Computed values

Within GGA-PBEsol, ordered CaSnAs0.5P0.5 (P4mm) is found to have a density of electronic states g(E) within roughly 0.2 eV on either side of the Fermi level of 0.230 states/eV per atom, a Voigt–Reuss–Hill shear modulus of 27.88 GPa, an isotropic Young's modulus in the Voigt–Reuss–Hill (VRH) scheme of 70.19 GPa, a stiffness matrix element C11 of 83.07 GPa, a stiffness matrix element C12 of 53.89 GPa and a stiffness matrix element C13 of 15.09 GPa.
The (101) surface of FeRh3Al2 (P4/mmm) (11.2 Å film) was studied in N12, where its density of electronic states g(E) within roughly 0.2 eV on either side of the Fermi level equals 0.624 states/eV per atom, its spin polarization around the Fermi energy equals -54.00 % and its maximum spin magnetic moment on a single atom equals 3.049 μB.
Within MS-PBEl, a neutral interstitial O atom (O_i) in As3Ga5N2 (C2) (30-atom supercell, elemental reference states) (remark: doubtful: it includes the strain energy of another functional's geometry) is found to have a ΔE_f of -0.87 eV.
Within BEEF-vdW, a (11-20)-oriented surface of CNTaTi (R3m) (thickness t = 7.7 Å) (remark: doubtful) is found to have a density of electronic states g(E) within roughly 0.2 eV on either side of the Fermi level of 0.457 states/eV per atom.
Within GGA-PBEsol, P incorporated on the S sublattice (P_S) (next to 1 Ag, 1 Ge and 2 Rh) in AgGeRhS4 (Imma) (1/16 substitution) (remark: doubtful) is found to have a total spin magnetic moment of the cell of 0.444 μB and a maximum spin magnetic moment on a single atom of 0.070 μB.
The (100) surface of RbCa2Cl5 (Immm) (6.3 Å film) was studied in HSE12, where its ionization energy equals 7.43 eV.
Ga incorporated on the Sn sublattice (Ga_Sn) (11-fold site) in Sn5Sr3 (Cmcm) (1/20 substitution) was studied in optB88-vdW, where its density of electronic states g(E) within roughly 0.4 eV on either side of the Fermi level equals 0.414 states/eV per atom.
Within PET-MAD-S 1.6 (machine-learned potential), a neutral Sb vacancy in LaPt5Sb (P-1) (42-atom cell, from the pure elements) is found to have a ΔE_f of 2.22 eV.
Within r2SCAN-L, LaRh2Si2 (I4/mmm) is found to have a density of electronic states g(E) within roughly 0.2 eV on either side of the Fermi level of 0.534 states/eV per atom.
Pd substituting for Ti in geikielite (MgTiO3) (R-3) (1 in 8) was studied in HSE, where its calculated largest eigenvalue gap in the neighborhood of the Fermi level equals 4.115 eV and its calculated E_gap (HOMO-LUMO) equals 4.115 eV. In experiments on undoped MgTiO3 (geikielite, R-3), the band gap is 3.7 eV.
Within r²SCAN, a neutral Al vacancy (V_Al) (site 4 of 6) in Al11Re4 (P-1) (supercell of 30 atoms) is found to have a mean radial shift ⟨Δr⟩ of the defect's first neighbours (negative if inward) of -0.066 angstrom and a max. displacement of host atoms of 0.440 angstrom.
A (10-10)-oriented surface of CdO3Sr2 (P-3m1) (thickness t = 12.3 Å) was studied in r²SCAN, where its CBM depth below vacuum equals 2.16 eV.
A (11-20)-oriented surface of LaRbS2 (R-3m) (thickness t = 8.5 Å) was studied in r2SCAN+D4, where its ionization energy equals 4.55 eV.
Mg incorporated on the Ca sublattice (Mg_Ca) in anhydrous calcium sulfate (P6422) (1/6 substitution) was studied in r²SCAN, where its lattice constant a equals 6.931 angstrom, its c lattice constant equals 6.266 angstrom, its average bond length at the dopant site (8 nearest neighbors) equals 2.413 angstrom and its ΔV_atom/V_atom equals -2.589 %.
Within r²SCAN, AgTiZr (P4/nmm) is found to have a density of electronic states g(E) within roughly 0.4 eV on either side of the Fermi level of 0.837 states/eV per atom, a Voigt–Reuss–Hill shear modulus of 42.65 GPa, an isotropic Young's modulus in the Voigt–Reuss–Hill (VRH) scheme of 113.7 GPa, a stiffness matrix element C11 of 142.8 GPa, a stiffness matrix element C12 of 107.5 GPa and a stiffness matrix element C13 of 84.73 GPa.
Ag2BeSe4Sn (I-4) was studied in r²SCAN, where its average electron effective mass equals 0.12 m_0.
Within r2SCAN+SOC, a (010)-oriented surface of Au3Cu2In (Cmmm) (thickness t = 19.4 Å) (remark: doubtful: it includes the strain energy of another functional's geometry) is found to have a surface formation energy of 0.85 J m-2.
Within GGA-PBEsol, BaZnAl2 (R-3m) is found to have an elastic Debye temperature θ_D of 285.4 K.
Within HSE, a (010)-oriented surface of BiFeO6Pb2 (C2/m) (thickness t = 11.3 Å) (remark: not the ground state) is found to have an ionization energy of 6.22 eV.
The (100) surface of Pb2SnS3 (Imm2) (8.3 Å film) was studied in sX-LDA, where its CBM depth below vacuum equals 3.59 eV.
ordered Ta0.5Nb0.5V5 (C2/m) was studied in PET-OMAD-S (machine-learned potential), where its shear sound speed (polycrystalline) equals 1.590 km s⁻¹ and its elastic Debye temperature θ_D equals 224.9 K.
Within r2SCAN+rVV10, ordered InSbS1.5Te1.5 (Pm) is found to have a calculated energy band gap of 0.00 eV.
Within HISS, a neutral F self-interstitial (F_i) in CaF6GaLi (P312) (supercell of 27 atoms) (remark: doubtful) is found to have a calculated largest eigenvalue gap in the neighborhood of the Fermi level of 5.170 eV.
A neutral I-on-Pd antisite in Cs2PdI2Br4 (I4/mmm) (36-atom cell) was studied in r²SCAN, where its mean radial shift ⟨Δr⟩ of the defect's first neighbours (negative if inward) equals 0.255 angstrom and its max. displacement of host atoms equals 0.255 angstrom.
Within r²SCAN, CoMn2Ni12 (C2/m) is found to have a density of electronic states g(E) within roughly 0.4 eV on either side of the Fermi level of 0.965 states/eV per atom, a spin polarization around the Fermi energy of -65.96 %, a maximum spin magnetic moment on a single atom of 3.518 μB and a ΔH_mix relative to CoNi4 (R-3m) and MnNi4 (R-3m) of -32.87 meV/atom.
Ba3NaO12SrTa3 (R-3m) was studied in r2SCAN+rVV10 (remark: doubtful), where its hole conductivity effective mass (directional harmonic mean) equals 3.580 m_0.
The (100) surface of AuTlS2 (P4/mbm) (3.7 Å film) was studied in r²SCAN, where its surface formation energy equals 0.23 J m-2.
The (001) surface of CoSn4 (I41/acd) (11.5 Å film) was studied in HSE (remark: doubtful), where its density of electronic states g(E) within roughly 0.2 eV on either side of the Fermi level equals 0.439 states/eV per atom.
Within r²SCAN, a film with its surfaces parallel to the (100) planes of Ni2PdZr2 (roughly 10 angstroms thick, using the ordered phase's crystallographic axes, outermost nickel atoms replaced by gold) is found to have a density of electronic states g(E) within roughly 0.2 eV on either side of the Fermi level of 0.716 states/eV per atom.
Si incorporated on the P sublattice (Si_P) (site 2 of 2) in Cu3O8P2 (R3) (1/4 substitution) was studied in r²SCAN (remark: not the ground state), where its total spin magnetic moment of the cell equals 5 μB and its maximum spin magnetic moment on a single atom equals 0.673 μB.
hcp cobalt metal (P63/mmc) was studied in PBEsol+DMFT, where its highest long-lived on-site d-electron moment in the paramagnetic (PM) phase equals 0.621 μB, its maximum equal-time d-shell moment equals 1.577 μB and its quasiparticle mass enhancement 1/Z equals 1.972.
Co2In2La3Y (Cm) was studied in r²SCAN, where its volumetric mass density equals 6.687 g cm⁻³, its average nearest-neighbor distance equals 2.636 angstrom, its lattice constant a equals 15.38 angstrom, its unit cell dimension b equals 3.802 angstrom, its c lattice constant equals 7.272 angstrom and its conventional unit-cell parameter β equals 95.05 deg.